NbCu [#63] by r2SCAN -> principal EFG component V_zz at the Nb site 11.4 ×10²¹ V/m², niobium electric field gradient (EFG) asymmetry parameter 0.20, Nb quadrupolar coupling magnitude 88.4 MHz, highest-frequency Nb NQR line 14.7 MHz, principal EFG component V_zz at the Cu site 1.37 ×10²¹ V/m², copper electric field gradient (EFG) asymmetry parameter 0.02
CdBrCl [#156] by r²SCAN+rVV10 -> principal EFG component V_zz at the Cl site -4.17 ×10²¹ V/m², chlorine electric field gradient (EFG) asymmetry parameter 0.00, Cl quadrupolar coupling magnitude 8.24 MHz, highest-frequency Cl NQR line 4.12 MHz
ordered Sn0.125Ge0.875 [#215] by r2SCAN -> principal EFG component V_zz at the Sn site 0.00 ×10²¹ V/m²
C26H36Al2Cl6N2 [P-1] by r²SCAN+rVV10 -> principal EFG component V_zz at the N site -5.74 ×10²¹ V/m², nitrogen electric field gradient (EFG) asymmetry parameter 0.36, N quadrupolar coupling magnitude 2.84 MHz, highest-frequency N NQR line 2.39 MHz, principal EFG component V_zz at the Al site 1.98 ×10²¹ V/m², aluminum electric field gradient (EFG) asymmetry parameter 0.20